Calculations on monoclinic Pb2HgO2Cl2 (space group C2/m) with GAM yield a theoretical VBM–CBM gap of 2.43 eV.
With HISS, we obtain for a (11-20) slab of SrCuAs (about 8 Å thick (on the ordered crystal's own axes)) a theoretical VBM–CBM gap of 1.08 eV.
With HISS, we obtain for monoclinic SbGaS2Te (space group Cc) a theoretical VBM–CBM gap of 1.81 eV.
With PBEsol, we obtain for the (1 0 0) surface plane of tetragonal LaAg2Zn2 (space group I4/mmm) (8.5 Å film) a theoretical VBM–CBM gap of 0.00 eV.
With rev-vdW-DF2, we obtain for the (110) surface of YScInAl (space group F-43m) (10.0 Å film) a theoretical VBM–CBM gap of 0.00 eV.
Calculations on the (11-20) surface plane of rhombohedral BaPtGa2 (space group R-3m) (6.4 Å film) with HSE06 yield a theoretical VBM–CBM gap of 0.00 eV.
Calculations on the (1 1 0) surface plane of tetragonal TiRu2Ni3Al4 (space group P4mm) (8.4 Å film) with BLYP yield a theoretical VBM–CBM gap of 0.00 eV.
With HSE06, we obtain for the (0 1 0) surface plane of orthorhombic V3WRu2 (space group Cmmm) (6.4 Å film) a theoretical VBM–CBM gap of 0.00 eV.
With HSE06, we obtain for the (1 0 0) surface plane of orthorhombic RbAgO2 (space group Cmcm) (11.6 Å film) a theoretical VBM–CBM gap of 2.27 eV.
Calculations on the (0 1 0) surface plane of monoclinic Zr2CoSi2 (space group C2/m) (3.8 Å film) with HSE12s yield a theoretical VBM–CBM gap of 0.00 eV.
Calculations on the (0 0 1) surface plane of monoclinic TiBi4 (space group C2/c) (4.5 Å film) with HSE06 yield a theoretical VBM–CBM gap of 0.00 eV.
Calculations on orthorhombic Mg4SnSe5 (space group Imm2) with PBEsol0 yield a theoretical VBM–CBM gap of 2.37 eV.